First-principles data

Be1 Ga2 S4 in I-42m, tetragonal; r2SCAN; formation energy per atom: -0.95 eV atom⁻¹
LiRuGe4 in I4/mcm; r2SCAN; mean atomic volume: 15.8 Å^3/atom
As1 Ca1 Cu1(10-13) in P6_3/mmc, hexagonal; r2SCAN; surface formation energy: 1.01 J/m²
Ge1 In4 S4 in Pa-3, cubic, Zn interstitial; r2SCAN, against HSE06's band edges; donor depth below Ec: 0.09 eV; depth ΔE of the deepest defect level from the closer of Ec and Ev: 0.09 eV
F8 Tl2 Zn3 in R-3m, rhombohedral; r2SCAN+rVV10; shear modulus: 14 GPa; E: 37 GPa
monoclinic ZrO2 in P2_1/c, monoclinic; r2SCAN; crystal density: 5.78 g cm⁻³; formation energy with respect to competing phases: -364 meV atom⁻¹; E_coh per atom: 7.53 eV atom⁻¹; vs measured: density 5.7 g/cm³ (monoclinic), cohesive energy 7.59 eV per atom (atomization enthalpy at 298 K, from measured heats, thermochemical cycle)
As2 Ba3 O8 in R-3m, rhombohedral; r2SCAN; self-trapped hole (STH) level above Ev: 2.82 eV; self-trapping energy EST of a hole: 0.98 eV
Ca8 Fe8 Hf1 La8 Mn7 O48 in P1, triclinic; r2SCAN+U; highest magnetic moment on any atom: 3.92 Bohr magnetons; μ0M: 0.77 T; min(E_non-FM) − EFM: 6 meV per magnetic atom
Hg1 S1 Te2 Zn2 in Cmc2_1, orthorhombic; a search for surface states (r2SCAN+rVV10) (remark: may differ on a face or cut of like energy); calculated intrusion of empty surface bands into the bulk gap: 0.00 eV; calculated band gap narrowing due to occupied surface states: 0.00 eV; calculated energy range of the band gap covered by surface states: 0.00 eV
Fe8 Mn3 Si5 in Pm-3m, cubic; r2SCAN; formation energy per atom: -0.21 eV atom⁻¹
Co4 Fe5 in I4/mmm, tetragonal; r2SCAN; magnetic moment: 2.44 μB/atom
Al4 Ge1 O8 in C2/m, monoclinic; a search for hops corrected in HSE06 (with a learned potential, which alone relaxed some or all structures); copper interstitial migration energy along the most favorable pathway (HSE06): 0.017 eV
Sb3 Sc4 Te1 in Cmmm, orthorhombic; r2SCAN+rVV10, for its lowest face; surface energy: 0.67 J/m²; work function Φ: 3.87 eV
Mn1 Na2 O3 in C2/m, monoclinic; r2SCAN+rVV10; shear modulus: 80 GPa; E: 197 GPa
Nb5Ge4 in Pnma; r2SCAN; mean atomic volume: 16.8 Å^3/atom
Nb6 Rb1 S8 in P-3, trigonal; r2SCAN; magnetic moment: 0.00 μB/atom
Fe23 O25 in P-1, triclinic; r2SCAN+U; mean atomic volume: 10.3 Å^3/atom
ordered GaSb0.25P0.75(100) in Amm2, orthorhombic; r2SCAN+rVV10; surface formation energy: 0.82 J/m²
In4 Li1 Mg5 in P-1, triclinic; r2SCAN; crystal density: 4.42 g cm⁻³; formation energy with respect to competing phases: 23 meV atom⁻¹; E_coh per atom: 2.13 eV atom⁻¹; total DOS at the Fermi energy: 0.36 per eV per atom
Ag1 In1 Se3 Zn1(110) in I-42d, tetragonal; r2SCAN+rVV10; ionization potential (IP): 5.79 eV
Cd2 Hg1 Te3 in Cc, monoclinic; QSGW; calculated band-gap energy: 1.36 eV
Bi2(SeO3)3 in Pnma; r2SCAN; crystal density: 6.02 g cm⁻³; formation energy with respect to competing phases: 28 meV atom⁻¹; E_coh per atom: 3.72 eV atom⁻¹
wurtzstannite Cu2CdGeS4; r2SCAN; r2SCAN electronic dielectric constant: 7.52
Ca2 O16 Zr7 in R-3, rhombohedral; r2SCAN; crystal density: 5.21 g cm⁻³; formation energy with respect to competing phases: -4 meV atom⁻¹; E_coh per atom: 7.26 eV atom⁻¹